formula, space group, theory, remark, ΔHf [eV per atom]
Au6InSb, P-6m2, PBEsol, -, -0.03
Sb6SeS5, P1, HSE06+D3(BJ), doubtful: it includes the strain energy of another functional's geometry, -0.14
Ga4AlN2AsP2, Pm, PBEsol, -, -0.26
YWAs3, P2_1/m, r²SCAN, -, -0.29
Cs4IrS4, C2/m, HSE06, not the ground state; doubtful: it includes the strain energy of another functional's geometry, -0.82
La2Y3ScTe6, C2/m, r²SCAN, -, -1.58
Yb2Ni4SnPb, P4/mmm, AM05, doubtful: it includes the strain energy of another functional's geometry, -0.15
ThCd2, P6/mmm, PBEsol, -, -0.20